{"compound": "pristine AlN(10-10)", "system": "surface N atom (bonded to 3 Al, and to Si of the adsorbate; 0.1 Å above the adsorbate-free surface's top heavy atom) beside the adsorbed product of the step SiH3(NiPr2) → SiH3* + NiPr2*, coverage 1.08 × 10¹⁴ cm⁻²", "method": "r2SCAN ΔSCF on r2SCAN+rVV10 geometries", "remark": "its lab check passed, but had no case like this; the product may have lower forms", "N 1s BE (vs. E_vac of the adsorbate-free surface, one-point calibration to experiment) [eV]": 402.14, "ΔBE(N 1s) vs. the substrate peak [eV]": 1.04, "ΔBE_initial(N 1s) vs. substrate peak [eV]": 0.82, "N 1s final-state shift vs. the substrate line [eV]": 0.22}
{"compound": "bare β-Si3N4 (0001) surface", "system": "surface N atom (bonded to H and 2 Si; 0.3 Å below the adsorbate-free surface's top heavy atom) beside reacted SiMe2(NMe2)2 (split into C6H17N2Si (on N and Si) and H (on N)), coverage 0.67 × 10¹⁴ cm⁻²", "method": "PBEsol ΔSCF on r2SCAN+rVV10 geometries", "remark": "its lab check passed, but had no case like this; the surface is metastable, as it has a lower form; other products may be lower", "N 1s BE (vs. E_vac of the adsorbate-free surface, one-point calibration to experiment) [eV]": 403.70, "ΔBE(N 1s) vs. the substrate peak [eV]": 0.89}
{"compound": "ZrO2(-111) (monoclinic, hydroxylated, bridging OH at 4.5 nm⁻²)", "system": "N atom (in C4H12HfN2; bonded to 2 C and Hf; accepting an H bond from O) of the adsorbed product of the step O-H* + O-Hf(NMe2)3* → (O)2Hf(NMe2)2* + HNMe2 (earlier: Hf(NMe2)4 binds at O-H and loses NMe2 as HNMe2), coverage 0.75 × 10¹⁴ cm⁻²", "method": "HSE06 ΔSCF on r2SCAN+rVV10 geometries", "remark": "its lab check passed, but had no case like this; the product may have lower forms", "N 1s BE (vs. E_vac of the adsorbate-free surface, one-point calibration to experiment) [eV]": 402.37}
{"compound": "a-SiO2 functionalized with OH at 4.1 groups/nm²", "system": "N atom (in C2H8NSi; bonded to H, C and Si; accepting an H bond from O) of the adsorbed product of the step O-SiH2(NEt2)* → O-SiH2(NHEt)* + CH2=CH2 (earlier: SiH2(NEt2)2 binds at O-H and loses NEt2 as HNEt2), coverage 0.69 × 10¹⁴ cm⁻²", "method": "HSE06 ΔSCF on r2SCAN+rVV10 geometries", "remark": "its lab check passed, but had no case like this; one small patch, and a learned potential made the glass; the surface is metastable, as it has a lower form; the product may have lower forms", "N 1s BE (vs. E_vac of the adsorbate-free surface, one-point calibration to experiment) [eV]": 404.52}
{"compound": "pristine iridium (111) substrate", "system": "N atom (in C4H12N2Si; bonded to 2 C and Si) of reacted SiH2(NMe2)2 (split into C4H12N2Si (on Ir) and 2 × H (on Ir)), coverage 0.98 × 10¹⁴ cm⁻²", "method": "PBEsol ΔSCF on r2SCAN+rVV10 geometries", "remark": "its lab check passed, but had no case like this; other products may be lower", "N 1s binding energy (referenced to the Fermi level, calibrated to one measured line) [eV]": 398.31}
{"compound": "pristine TiN(100)", "system": "surface N atom (bonded to 5 Ti, and to Al of the adsorbate; 0.2 Å above the adsorbate-free surface's top heavy atom; one of 2 alike) beside the adsorbed product of the step AlMe2(OiPr) → AlMe(OiPr)* + Me*, coverage 0.86 × 10¹⁴ cm⁻²", "method": "r2SCAN ΔSCF on r2SCAN+rVV10 geometries", "remark": "its lab check passed, but had no case like this; the program warned about the relaxation's electronic state; the product may have lower forms", "N 1s binding energy (referenced to the Fermi level, calibrated to one measured line) [eV]": 396.97, "ΔBE(N 1s) vs. the substrate peak [eV]": -0.24, "ΔBE_initial(N 1s) vs. substrate peak [eV]": -0.25, "N 1s final-state shift vs. the substrate line [eV]": 0.01}
{"compound": "TiN(001)/a-ZrO2/TiN(001) (+5.2 O/nm²)", "system": "N atom (bonded to 1 N at 1.41 Å and 4 Ti at 2.02 to 2.26 Å; 2.7 Å from the defect's centre; in the electrode's outer plane) at interstitial O (2.3 Å into the electrode from the electrode's outer plane) in a stack", "method": "LAK ΔSCF on r2SCAN geometries", "remark": "atoms' shifts narrowly missed their lab check; one small model of the interface; includes a wider rearrangement of the stack; atoms move off their sites", "N 1s BE (vs. EF, calibrated to one measured line) [eV]": 397.88, "N 1s core-electron binding energy (CEBE) minus its mean inside the electrode without the defect [eV]": 0.66}
{"compound": "hydroxylated monoclinic HfO2(-111), with 2.3 terminal OH, 2.3 bridging OH and 2.3 H2O per nm²", "system": "N atom (in C12H33HfN4; bonded to 2 C and Hf, and to Hf of the surface) of reacted Hf(NEtMe)4 (turned into C12H33HfN4 (with H from the slab, on Hf and O)), coverage 0.76 per nm²", "method": "r2SCAN ΔSCF on r2SCAN+rVV10 geometries", "remark": "its lab check passed, but had no case like this; other products may be lower", "N 1s BE (vs. E_vac of the adsorbate-free surface, one-point calibration to experiment) [eV]": 402.60}